Task: estimate the DFT-PBE result for a (010)-oriented Ge1 Pt2 Si1 surface (space group #11) (7.3 Å thick film).
Answer: E_surf 1.22 J m⁻²

Q: What does DFT-r2SCAN give for a (110)-oriented Ge1 Te4 Zr1 surface (space group #36) (3.9 Å thick film)?
A: The E_surf is 0.36 J m⁻².

Q: What does DFT-r2SCAN give for a (110)-oriented Nb1 Ru2 Ta1 surface (space group #123) (10.7 Å thick film)?
A: The E_surf is 2.53 J m⁻².

Task: estimate the EAM (force field) result for a (11-20)-oriented Al3 Cu1 surface (space group #166) (7.1 Å thick film).
Answer: E_surf 1.18 J m⁻²

Q: What does DFT-PBE give for a (11-20)-oriented Br1 N1 Ti2 surface (space group #187) (4.6 Å thick film)?
A: The E_surf is 0.55 J m⁻².

Task: estimate the WC result for the (001) surface of CoCu2 (space group I4/mmm) (22.5 Å film) (remark: doubtful: it includes the strain energy of another functional's geometry).
Answer: E_surf 1.82 J m⁻²

Task: estimate the MACE-MPA-0 (machine-learned potential) result for the (110) surface of rock-salt CaO (space group Fm-3m) (5.1 Å film).
Answer: E_surf 1.56 J m⁻²
When CaO (Fm-3m) is measured, the mean surface energy is 1.37 J/m² (296 K, surface enthalpy from heat of dissolution of powder, heat of solution calorimetry).

Task: estimate the PBE+U result for the (0001) surface of geikielite (MgTiO3) (space group R-3) (18.5 Å film) (remark: doubtful: it includes the strain energy of another functional's geometry).
Answer: E_surf 1.06 J m⁻²

Task: estimate the DFT (LDA) result for a (11-20)-oriented B1 In1 P2 surface (space group #160) (7.3 Å thick film) (remark: doubtful: it includes the strain energy of another functional's geometry).
Answer: E_surf 0.36 J m⁻²

Task: estimate the DFT-PBE result for a (110)-oriented Ge1 O4 Sn1 surface (space group #109) (7.0 Å thick film).
Answer: E_surf 0.82 J m⁻²

Task: estimate the PET-OMat-S (machine-learned potential) result for the (111) surface of L12 Pt3Mn (space group Pm-3m) (9.1 Å film).
Answer: E_surf 1.57 J m⁻²

Q: What does DFT-PBEsol give for the (11-20) surface of HgPbSTe (space group R3m) (7.2 Å film)?
A: The E_surf is 0.21 J m⁻².

Q: What does PBE+D3 give for a (11-20)-oriented Cl2 Cs1 I1 surface (space group #166) (6.0 Å thick film) (remark: doubtful: it includes the strain energy of another functional's geometry)?
A: The E_surf is 0.14 J m⁻².

Task: estimate the PET-MAD-S 1.6 (machine-learned potential) result for a (110)-oriented zinc-blende ZnS surface (11.4 Å thick film).
Answer: E_surf 0.54 J m⁻²

Q: What does DFT-PBEsol give for a (11-20)-oriented Al2 C1 S1 surface (space group #160) (5.1 Å thick film)?
A: The E_surf is 1.44 J m⁻².

Task: estimate the SevenNet-0 (machine-learned potential) result for a (11-20)-oriented Ga3 In1 P4 surface (space group #156) (4.0 Å thick film).
Answer: E_surf 0.49 J m⁻²

Q: What does DFT-PBEsol give for the (11-20) surface of TiWCP (space group R3m) (6.3 Å film)?
A: The E_surf is 2.39 J m⁻².

Q: What does DFT-PBE give for a (001)-oriented rock-salt BaO surface (space group #225) (14.0 Å thick film) (remark: doubtful: it includes the strain energy of another functional's geometry)?
A: The E_surf is 0.30 J m⁻².

Task: estimate the DFT-PBEsol result for a (110)-oriented C1 N1 Zr2 surface (space group #123) (9.2 Å thick film).
Answer: E_surf 1.63 J m⁻²

Task: estimate the PW91 result for a (110)-oriented Ni1 Ru1 surface (space group #123) (9.2 Å thick film) (remark: doubtful: it includes the strain energy of another functional's geometry).
Answer: E_surf 2.48 J m⁻²

Task: estimate the PW91 result for a (11-20)-oriented Bi2 Ga1 In1 surface (space group #166) (6.4 Å thick film) (remark: doubtful: it includes the strain energy of another functional's geometry).
Answer: E_surf 0.33 J m⁻²

Task: estimate the PET-OMat-S (machine-learned potential) result for a (100)-oriented Ge2 Ni1 Pt1 surface (space group #31) (7.2 Å thick film).
Answer: E_surf 1.12 J m⁻²

Q: What does DFT-r2SCAN give for a (110)-oriented As1 In2 P1 surface (space group #122) (17.2 Å thick film)?
A: The E_surf is 0.65 J m⁻².

Task: estimate the PET-OMAD-S (machine-learned potential) result for a (001)-oriented Pd1 Ru1 Si2 surface (space group #4) (14.2 Å thick film).
Answer: E_surf 1.89 J m⁻²